DFT results

compound & symmetry & functional & formation energy [eV/atom] \\
\hline
ErCoGa & Pnma & r2SCAN & -0.5 \\
In10Sn6S21 & P1 & r2SCAN & -0.7 \\
Mg2Pd2Ga & Immm & r2SCAN & -0.6 \\
Ba3La4O9 & R3 & r2SCAN & -3.3 \\